Q: What does DFT-r2SCAN give for a complex of a carbon substitutional on oxygen and a silicon substitutional on hafnium in ordered Hf0.5Zr0.5O2 [Pc] (polar orthorhombic phase, Hf and Zr in alternate (001) planes, charge +2, at a 4-fold site of O, C1 symmetry, local vibrational mode: the highest of 3)?
A: The fraction of the mode's kinetic energy localized on the defect's C atom is 0.70, the normalized kinetic energy distribution (KED) weight in the mode for a neighboring O atom 1.44 Å away from the defect's C is 0.16, the fraction of the mode's kinetic energy localized on the defect's Si atom is 0.08 and the normalized kinetic energy distribution (KED) weight in the mode for a neighboring O atom 1.50 Å away from the defect's C is 0.05.

Task: estimate the r²SCAN molecular dynamics result for the recoil ejection of SiCl from the surface of H-terminated Si(110) (one H per surface Si) after addition of 0.8 HCl per nm² (single 10.49 eV recoil event, entire SiCl fragment knocked perpendicularly away from the surface, initially held by 3 Si–Si bonds with its Si atom 2.59 Å lower than the highest atom, lateral cell area 1.25 nm², 0 K).
Answer: increase in potential energy at t = 9.31 fs 0.85 eV, increase in potential energy at t = 19.17 fs 2.30 eV, increase in potential energy at t = 31.51 fs 4.17 eV, increase in potential energy at t = 43.43 fs 5.55 eV, increase in potential energy at t = 61 fs 6.98 eV and increase in potential energy at t = 83 fs 7.88 eV

Task: estimate the HISS result for an As dangling bond (backed by two Ga and one As) with added F near the interface of Al2O3 on As-terminated GaAs(001) (bottom As-terminated (001) GaAs/Al2O3 interface #2, site 1.2 Å into GaAs) (remark: one site in one model; a lower structure may be missing; the passivant doesn't stay bonded at the defect; the defect moves or rebonds away from this site; its depth differs with its charge; the same calculation in HSE06 missed its lab check).
Answer: energy of the 0/-2 transition level relative to the valence-band edge of GaAs 0.41 eV

Q: What does ωB97M-V/SMD//B3LYP-D4 with 12 explicit outer waters give for [Sb(C2H3O2)(OH)5]⁻ in aqueous solution (octahedral, singlet, ligand bound by 1 carboxyl O; ligand, in any protonation state: acetate)?
A: The summed IAO partial charge of the outer waters is -0.23 e.

Task: estimate the binary-encounter-Bethe (BEB) theory on G0W0 levels//ωB97X-D3(BJ) result for gaseous BCl3(PH3) (name: trichloro(phosphine)boron) (remark: not checked against measurements).
Answer: total electron-impact ionization cross section at 100 eV 16.4 Å², total electron-impact ionization cross section at 200 eV 12.4 Å², total electron-impact ionization cross section at 500 eV 7.03 Å² and total electron-impact ionization cross section at 1000 eV 4.19 Å²

Task: estimate the CCSD(T)//ωB97X-D3(BJ) result for the gas-phase dissociative ionization e⁻ + SiMe3(OtBu) → SiMe2(OtBu) + CH3⁺ + 2 e⁻ (remark: not checked against measurements).
Answer: minimum energy thermochemically required for the reaction at 0 K 13.76 eV

Q: What does r²SCAN+rVV10 give for one He atom in glassy Hf2Si2O5N2 (at one cell's bottleneck, in a ring of 3 Hf, 2 Si, 2 N and 3 O atoms, centred 1.93 Å from the nearest atom of the undisturbed glass, closest contact He to O 2.08 Å, at the transition state) (remark: a learned potential made the glass)?
A: The net atomic charge on He (Bader) is -0.04 e, the largest shift in position of a host atom is 0.29 Å and the distortion energy of the glass matrix is 0.19 eV.

Q: What does DD-PBE0 on HSE06 geometries give for a complex of a magnesium substitutional on silicon and a silicon antisite on the carbon site in 4H-carborundum (4H polytype, charge +1, spin 1/2, on the hexagonal site of Si and the quasi-cubic site of C, about Cs symmetry, nucleus: Si with 3 C at 1.86 to 1.89 Å and 1 Si at 2.47 Å, 2.47 Å from the atom with the most spin, mean of 2 alike) (remark: this charge is never the stable one)?
A: The N↑ − N↓ in the atom's Voronoi cell is 0.158 electrons.

Task: estimate the r²SCAN+rVV10 result for a shorted capacitor of wurtzite Al0.67Sc0.33N (0001) between Ta-ended TaN(111) electrodes (8 cation planes thick, ordered alloy with zigzag chains of the rarer cation, rock-salt TaN strained to fit the film, abrupt single-domain model, polarized from bottom to top, with one N moved from the film's outermost layer into the electrode at the bottom interface, one per 55 Å², neutral cell, planes counted from the interface that the polarization points away from) (remark: not checked against measurements; the electrode is strained by up to 5.4%; an electrode reconstructed).
Answer: average cation charge from Bader analysis in cation layer 1 2.00 e, average cation charge from Bader analysis in cation layer 2 2.23 e, average cation charge from Bader analysis in cation layer 3 2.23 e, average cation charge from Bader analysis in cation layer 4 2.23 e, average cation charge from Bader analysis in cation layer 5 2.23 e and average cation charge from Bader analysis in cation layer 6 2.23 e

Task: estimate the r²SCAN on HSE06 geometries result for a complex of an indium substitutional on hafnium and a nitrogen substitutional on oxygen in monoclinic hafnium(IV) oxide [P2_1/c] (charge +3, spin 1/2, on the O site with 3 Hf at a mean 2.08 Å, about C1 symmetry, nucleus: In with 6 O at 2.07 to 2.26 Å, part of the defect, 2.93 Å from the atom with the most spin).
Answer: NQCC of ¹¹⁵In 135 MHz and N↑ − N↓ in the atom's Voronoi cell -0.001 electrons

Q: What does r²SCAN+rVV10 give for the band of the rock of CH2 bonded to C and N (mixed with the rock of CH2 bonded to two C; bend of OH bonded to Si; the higher in wavenumber of 2 such; one mode per cell) at the reacting site after the step O-H* + SiMe3(NC4H8) → O-SiMe2(NC4H8)* + CH4 on a-SiO2 (4.1 OH/nm²) (in-plane cell area of 1.5 nm²) (remark: not checked against measurements; one small patch, and a learned potential made the glass; the product may have lower forms)?
A: The integrated IR absorption intensity per cell, polarised along the surface normal is 7.1 km/mol.

Q: What does rev-vdW-DF2 give for decomposition of adsorbed CHCHCO to adsorbed C2H2 and adsorbed CO on the Ir(100) surface?
A: The length of the breaking C-C bond at the TS is 1.70 Å, the magnitude of the imaginary vibrational wavenumber at the saddle point, slab kept rigid is 264 1/cm, the total net Bader charge of the adsorbed species in the TS geometry is -0.52 e and the ΔE_ZPE‡ for the forward reaction is -0.03 eV.